Compound	Case	Functional	Binding energy Eb of the molybdenum 3d5/2 level with respect to the Fermi energy after calibration to one experimental line [eV]	Mo 3d5/2 CLS relative to the substrate component [eV]	Initial-state Mo 3d5/2 chemical shift referenced to the substrate signal [eV]	Core-hole screening contribution to the Mo 3d5/2 BE shift relative to the substrate signal [eV]
O(2×1)/Mo(110) with threefold-hollow adsorption at θ_O = 0.5	surface Mo atom (bonded to 2 O and 10 Mo, and to O and C of the adsorbate; 0.9 Å below the adsorbate-free surface's top heavy atom) beside intact adsorbed CO2, areal coverage of 0.89 per square nanometer	r2SCAN ΔSCF on r2SCAN+rVV10 geometries	228.51	0.62	0.74	-0.12